DFT results

According to rSCAN, Mg2PtPd (No. 225) has a calculated E_gap of 0.00 eV. According to r2SCAN meta-GGA, a nanosheet of GaSbTe3 has a density of states within about 0.2 eV of the Fermi energy of 0.339 states/eV per atom. At the WC level, delta-TiH2 (Fm-3m) (+2.4% uniaxial strain along [111], other dimensions held) shows a density of states within about 0.2 eV of the Fermi energy of 0.561 states/eV per atom and an average v_F of 1.837 10⁵ m/s. According to DFT (PBEsol), InScZnO4 (No. 160) ((11-20)-plane biaxial strain: +1.6%) has a cell parameter a of 3.429 angstrom, a unit-cell edge length c of 26.85 angstrom, a ρ of 5.355 g/cm³, a mean NN distance of 2.039 angstrom, a distance from oxygen to the closest atom in its first coordination shell of 1.962 angstrom and a distance from O to its farthest first-shell neighbor of 2.270 angstrom. According to r2SCAN+D3(BJ), WMoP2I2 (No. 26) has a cell parameter a of 3.434 angstrom, a lattice constant b of 12.69 angstrom, a unit-cell edge length c of 6.182 angstrom, a ρ of 7.341 g/cm³, a mean NN distance of 2.523 angstrom and a distance from tungsten to the closest atom in its first coordination shell of 2.418 angstrom. At the DFT-LDA level, SnMoSe4 (No. 10) (same cell size and shape as SnMoS4) shows a density of states within about 0.2 eV of the Fermi energy of 0.502 states/eV per atom. At the DFT (PBEsol) level, TiNiSi4 (P2/c) (at 5 GPa) shows a volume of 12.6 Å^3/atom. At the SevenNet-l3i5 (machine-learned potential) level, Ca2In2O5 (No. 139) shows a modulus of rigidity (Hill average) of 37.20 GPa, a Young's modulus (Voigt–Reuss–Hill average) of 96.44 GPa, a relative energy vs. the Ima2 polymorph of 436.5 meV per atom and a Voigt-Reuss-Hill Poisson ratio ν_VRH of 0.296. According to HSE06@PBE, AlGaPSb (No. 6) has a calculated E_gap of 0.95 eV. According to PET-OMat-S+D3(BJ) (machine-learned potential), 2H-SnS2 (P-3m1) (-1.6% biaxial strain in the (0001) plane) has a volume of 22.2 Å^3/atom. At the r2SCAN+D3(BJ) level, ordered W0.25Mo0.75Se2 (No. 6) shows a mean distance between the selenium site and the 3 closest atoms of 2.563 angstrom. At the DFT (PBE) level, CuAu-I-type MnPd (+5.4% [100]/[001] shear strain) shows a highest spin magnetic moment among all atomic sites of 3.798 Bohr magnetons, a strain energy of 12.26 meV per atom and a shear stress τ of 4.927 GPa. In experiments on unstrained MnPd (CuAuI type, P4/mmm), the ordered moment is 4.4 μB (for Mn, 298 K, neutron diffraction). According to r2SCAN meta-GGA, Ta3PtSi4 (No. 6) (remark: doubtful: it includes the strain energy of another functional's geometry) has a heat of formation of -0.32 eV/atom. At the DFT-LDA level, pyrite-type palladium disulfide (No. 205) shows a heat of formation of -0.42 eV/atom. Experimentally, PdS2 (Pbca) has a formation enthalpy of -19.4 kcal/mol (298 K). According to r2SCAN meta-GGA, LaAg2 (No. 74) (same cell size and shape as LaZn2) has a density of states within about 0.2 eV of the Fermi energy of 0.673 states/eV per atom. According to DFT (PBEsol), Ru2GeSi (P21) (+1.5% uniaxial strain along [100]) has a cell parameter a of 4.826 angstrom, a lattice constant b of 4.736 angstrom, a unit-cell edge length c of 4.745 angstrom, a ρ of 9.275 g/cm³, a mean NN distance of 2.413 angstrom and a distance from germanium to the closest atom in its first coordination shell of 2.433 angstrom. According to DFT (PBE), PbGeSSe (R3m) has a volume of 25.3 Å^3/atom. At the DFT-LDA level, Cr2As (No. 129) ((001)-plane biaxial strain: +2%) shows a cell parameter a of 3.528 angstrom, a unit-cell edge length c of 6.105 angstrom, a ρ of 7.821 g/cm³, a mean NN distance of 2.416 angstrom, a distance from chromium to the closest atom in its first coordination shell of 2.385 angstrom and a distance from Cr to its farthest first-shell neighbor of 2.651 angstrom. Experiment gives unstrained Cr2As (P4/nmm) a density of 7.04 g/cm³. Experiment gives unstrained Cr2As (tetragonal, P4/nmm) a = 3.61, c = 6.33 Å. According to DFT-LDA, sinoite (disilicon dinitride oxide) (uniaxial strain ε = +2.4% along [100]) has a hole effective mass (harmonic mean over directions) of 1.984 m₀, a strain energy of 5.692 meV per atom and a uniaxial stress σ (positive in tension) of 6.657 GPa. At the HSE06 hybrid DFT level, In2Al5Sb7 (I-4m2) shows a calculated direct gap E_g,dir of 1.662 eV. At the DFT (PBEsol) level, Ag3AuCu2Sn2 (No. 6) ((010)-plane biaxial strain: -1.5%) shows a volume of 16.8 Å^3/atom. At the PET-MAD-S 1.6 (machine-learned potential) level, Zr2CN (No. 59) shows a volume of 12.5 Å^3/atom. According to DFT-LDA, SrSi2 (R-3m) has a density of states within about 0.2 eV of the Fermi energy of 0.189 states/eV per atom, a modulus of rigidity (Hill average) of 40.80 GPa, a Young's modulus (Voigt–Reuss–Hill average) of 100.8 GPa, an elastic constant C11 of 128.6 GPa, an elastic constant C12 of 47.68 GPa and an elastic constant C13 of 31.83 GPa. At the DFT (PBEsol) level, TaNb5C6 (No. 25) (same cell size and shape as TaNb5N6) shows a density of states within about 0.4 eV of the Fermi energy of 0.689 states/eV per atom.